DFT results

crystal & case & functional & remark & result \\
\hline
amorphous InGaZnO_x (In/Ga/Zn molar ratio 1/3/6) & Zn atom (bonded to 4 O; 3.84 Å from the defect) (the higher in coupling of 2 such) at an O vacancy holding one H (charge -1; as H on metal; the missing O was bonded to 2 Ga and 1 Zn; nearest metals Ga at 1.8 Å, Zn at 2.0 Å, Ga at 2.4 Å, Zn at 2.5 Å and Zn at 3.1 Å) & HSE06 on r²SCAN geometries & such values missed their lab check; a learned potential made the glass; it may ionize in a larger cell; metals trap two of the electrons, and in HSE06 such forms are almost never as stable as charge +1; the sign means little, as η is near 1 & zinc-67 quadrupolar coupling C_Q -18.6 MHz \\
a-SiO2 with a surface OH coverage of 4.1 per nm² & reaction O-[C3H9Si]* + MoOF4 → O-MoOF3* + [C3H9Si]F at a full inhibitor layer of (dimethylamino)trimethylsilane (bound by SiMe3(NMe2) + H* → SiC3H9* + C2H7N; 2.8 per nm²), less one molecule per cell,, 1.45 nm² surface unit cell, gas-phase pressure of 10 Pa & transition-state theory on optB88-vdW//r²SCAN+rVV10 & not checked against measurements; one patch of a glass that a learned potential made; the slab has a lower form; with estimated vibrations & log10 of the net rate per site in s⁻¹ at 250 °C, ignoring competing reactions -8.2; log10 of the net rate per site in s⁻¹ at 400 °C, ignoring competing reactions -6.4; log10 of the net rate per site in s⁻¹ at 550 °C, ignoring competing reactions -5.2 \\
reaction Al(acac)(CH3)2* → Al(CH3)2* + acac* on Rh(211) & acac: acetylacetonate & r²SCAN+rVV10//rev-vdW-DF2 & this method puts whole depositions too far uphill; the slab's lower magnetic state isn't used & reaction energy with each species adsorbed separately -0.18 eV \\
Gd/Nb co-doped tetragonal HfO2 (P42/nmc) with 12.5% Gd and 12.5% Nb on the cation sites & cell and ions relaxed to zero stress, single Hf24Gd4Nb4O64 SQS cell & DFT-LDA & not checked against measurements; 4f levels left out & calculated energy gap (counting any defect levels) 3.20 eV \\
the aqueous equilibrium [Co(H2O)6]³⁺ + C6H5O7³⁻ ⇌ [Co(C6H5O7)(H2O)3] + 3 H2O & ligand, in any protonation state: citrate & ωB97M-V/C-PCM//B3LYP-D4 with no outer waters & the same calculation in ωB97M-V/SMD missed its lab check & lg K for complex formation at 25 °C 68.0 \\
substitutional Re on the Mo site with an adjacent H adatom in freestanding single-layer 2H-MoTe2 & - & HSE06 hybrid DFT & the same atoms are lower as another defect; the spin is unsure; such sites, shapes and spins missed their lab check & M_tot (spin only, q = 0) 2 μ_B \\
one Ru atom on free-standing pristine monolayer 1T-PtS2 & - & HSE06+rVV10 on r²SCAN+rVV10 geometries & not checked against measurements; may not be converged; assumes that the spin changes freely & energy barrier for passing through the monolayer from its lowest-energy site 2.02 eV \\
HI adsorbed on bare anatase TiO2(101) & coverage 0.86 per nm², intact & r²SCAN+rVV10 & not checked against measurements; at best metastable, as a reacted form is lower in r2SCAN+rVV10 & adsorption energy E_ads (negative = exothermic) -0.54 eV \\